DFT results

Q: What does HSE06 hybrid DFT give for Ge on C's site next to a vacancy of C in C in Fd-3m (charge -1, spin 1/2, about C2h symmetry, nucleus: C with 4 C at 1.53 to 1.55 Å, 2.44 Å from the atom with the most spin, mean of 4 alike)?
A: The carbon-13 contact hyperfine coupling is 7.07 MHz, the dipolar ¹³C hyperfine coupling constant T (A∥ = a_iso + 2T) is 1.82 MHz, the Voronoi spin population of the atom is 0.012 electrons, the net s-electron spin within the atom's projector augmented-wave sphere is 0.001 electrons and the p-projected spin magnetization within the atom's PAW sphere is 0.008 electrons.